Computed values

Compound  Space group  System  Functional  Result
HfTi3N4  R-3m  -1% uniaxial strain along [0001]  PET-MAD-S 1.6 (machine-learned potential)  strain energy 0.947 meV atom⁻¹; σ (uniaxial, tension positive) -3.009 GPa
AlVO4  Cmmm  -  LDA (VWN)  theoretical electronic band gap 0.16 eV